DFT results

compound & space group & case & functional & remark & result \\
\hline
C & Fd-3m & N on C's site next to a vacancy of C, net spin 2 μB at charge -1 and 1 μB at charge -2 & HSE06 + one-dimensional multiphonon theory & from an extrapolated curve; other routes probably dominate; such values missed their lab check badly, and real capture can be far faster & direct multiphonon electron capture cross-section at 300 K, charge state -1 6e-20 cm²; direct multiphonon electron capture cross-section at 150 K, charge state -1 5.8e-21 cm²; direct multiphonon electron capture cross-section at 450 K, charge state -1 2e-19 cm²; nonradiative electron capture coefficient at 300 K, direct multiphonon emission, for a center initially in charge state -1 1e-12 cm³/s; thermal activation energy of σ$_n$ near 300 K, electron capture at q = -1 0.08 eV \\
wurtzite GaN & - & ($\mathrm{Mn_{Ga}}$ + $\mathrm{Ca_{Ga}}$) complex, net spin moment: 4 μB for charge -1, 5 μB for charge -2 & HISS + one-dimensional multiphonon theory with HSE06 coupling & the pair isn't bound at some charges; other routes probably dominate; such values missed their lab check badly, and real capture can be far faster & direct multiphonon electron capture cross-section at 300 K, charge state -1 4.1e-20 cm² \\
beta-Ga2O3 & C2/m & Au on Ga's site, on the Ga site with 6 O neighbours at a mean 2.00 Å, net spin 0 μB at charge +2 and 1 μB at charge +1 & r2SCAN + one-dimensional multiphonon theory with HSE06 coupling & from an extrapolated curve; other routes probably dominate; depends on where the coupling is taken; such values missed their lab check badly, and real capture can be far faster & direct multiphonon electron capture cross-section at 300 K, charge state +2 1.3e-17 cm² \\
alpha-quartz SiO$_2$ & - & ($\mathrm{V_{O}}$ + $\mathrm{F_{O}}$) complex, spin-polarized, total moment 1 μB at charge state 0 and 0 μB at charge state -1, not the lowest-energy structure but a metastable one at charge state 0 & r2SCAN + one-dimensional multiphonon theory with HSE06 coupling & it has rearranged away from the named sites; one vibration describes it poorly; near or past the s-wave limit, so it only shows fast capture; such values missed their lab check badly, and real capture can be far faster & direct multiphonon electron capture cross-section at 300 K, charge state 0 3.2e-13 cm² \\
m-HfO$_2$ & - & ($\mathrm{H_{i}}$ + $\mathrm{Y_{Hf}}$) complex, spin-polarized, total moment 1 μB at charge state -1 and 0 μB at charge state -2, not the lowest-energy structure but a metastable one at charge state -1 & DD-r2SCAN + one-dimensional multiphonon theory with HSE06 coupling & one charge is never the lowest (negative U); the pair isn't bound at some charges; depends on where the coupling is taken; such values missed their lab check badly, and real capture can be far faster & direct multiphonon electron capture cross-section at 300 K, charge state -1 2.1e-19 cm² \\
tetragonal SrTiO$_3$ & - & $\mathrm{Cr_{Ti}}$, net spin moment: 1 μB for charge +1, 2 μB for charge 0 & DD-r2SCAN + one-dimensional multiphonon theory with HSE06 coupling & the carrier changes its orbital on the way; depends on the cell's size; may include a distortion of the host itself; other routes probably dominate; such values missed their lab check badly, and real capture can be far faster & direct multiphonon electron capture cross-section at 300 K, charge state +1 4.3e-21 cm² \\
4H-SiC & P63mc & As on Si's site next to interstitial H, on the quasi-cubic site of Si, net spin 1 μB at charge +1 and 0 μB at charge 0, in a metastable form at charge 0 & r2SCAN + one-dimensional multiphonon theory with HSE06 coupling & one charge is never the lowest (negative U); other routes probably dominate; such values missed their lab check badly, and real capture can be far faster & direct multiphonon electron capture cross-section at 300 K, charge state +1 6.5e-18 cm² \\
zinc-blende GaAs & F-43m & As on Ga's site next to interstitial H, net spin 0 μB at charge +1 and 1 μB at charge 0, in a metastable form at charge +1 & DD-r2SCAN + one-dimensional multiphonon theory with HSE06 coupling & one charge is never the lowest (negative U); other routes probably dominate; such values missed their lab check badly, and real capture can be far faster & σ$_p$ (direct multiphonon, 300 K, q = 0) 1.3e-23 cm² \\
cubic BN & - & $\mathrm{B_{N}}$, net spin moment: 1 μB for charge -1, 0 μB for charge -2 & HISS + one-dimensional multiphonon theory with HSE06 coupling & such values missed their lab check badly, and real capture can be far faster & direct multiphonon electron capture cross-section at 300 K, charge state -1 4.1e-22 cm² \\
bixbyite In$_2$O$_3$ & - & $\mathrm{As_{O}}$, spin-polarized, total moment 0 μB at charge state +5 and 1 μB at charge state +4, not the lowest-energy structure but a metastable one at charge state +5 & r2SCAN + one-dimensional multiphonon theory with HSE06 coupling & it has rearranged away from the named sites; one charge is never the lowest (negative U); an unsure charge correction; one vibration describes it poorly; from an extrapolated curve; other routes probably dominate; such values missed their lab check badly, and real capture can be far faster & direct multiphonon electron capture cross-section at 300 K, charge state +5 7.2e-18 cm² \\
α-Al$_2$O$_3$ & - & $\mathrm{Ta_{i}}$, spin-polarized, total moment 2 μB at charge state -1 and 1 μB at charge state -2, not the lowest-energy structure but a metastable one at charge state -2 & DD-r2SCAN + one-dimensional multiphonon theory with HSE06 coupling & one charge is never the lowest (negative U); the spin is unsure; other routes probably dominate; such values missed their lab check badly, and real capture can be far faster & direct multiphonon electron capture cross-section at 300 K, charge state -1 5e-20 cm² \\
diamond-cubic Ge & Fd$\bar{3}$m & ($\mathrm{P_{Ge}}$ + $\mathrm{P_{Ge}}$) complex, net spin moment: 0 μB for charge +2, 1 μB for charge +1 & HISS + one-dimensional multiphonon theory with HSE06 coupling & the pair isn't bound at some charges; other routes probably dominate; such values missed their lab check badly, and real capture can be far faster & σ$_p$ (direct multiphonon, 300 K, q = +1) 5.2e-23 cm² \\
beta-Si$_3$N$_4$ & - & ($\mathrm{O_{N}}$ + $\mathrm{B_{Si}}$) complex, at the N site with 3 Si neighbors (average distance 1.74 Å), spin moment 1 μB in the -1 charge state and 0 μB in the -2 charge state, with the -2 charge state in a metastable structure & HISS + one-dimensional multiphonon theory with HSE06 coupling & one charge is never the lowest (negative U); the pair isn't bound at some charges; such values missed their lab check badly, and real capture can be far faster & direct multiphonon electron capture cross-section at 300 K, charge state -1 6.4e-19 cm² \\
wurtzite AlN & - & ($\mathrm{V_{N}}$ + $\mathrm{Si_{Al}}$) complex, spin-polarized, total moment 1 μB at charge state -1 and 0 μB at charge state -2, not the lowest-energy structure but a metastable one at charge state -1 & HISS + one-dimensional multiphonon theory with HSE06 coupling & one charge is never the lowest (negative U); such values missed their lab check badly, and real capture can be far faster & direct multiphonon electron capture cross-section at 300 K, charge state -1 4.4e-19 cm² \\
zinc-blende ZnS & - & vanadium dopant on a Zn site, net spin moment: 2 μB for charge +1, 3 μB for charge 0 & r2SCAN + one-dimensional multiphonon theory with HSE06 coupling & from an extrapolated curve; other routes probably dominate; such values missed their lab check badly, and real capture can be far faster & direct multiphonon electron capture cross-section at 300 K, charge state +1 7e-19 cm² \\
cuprite (Cu$_2$O) & - & $\mathrm{H_{i}}$, spin-polarized, total moment 1 μB at charge state 0 and 0 μB at charge state -1, not the lowest-energy structure but a metastable one at charge state -1 & HISS + one-dimensional multiphonon theory with HSE06 coupling & such values missed their lab check badly, and real capture can be far faster & direct multiphonon electron capture cross-section at 300 K, charge state 0 6e-22 cm² \\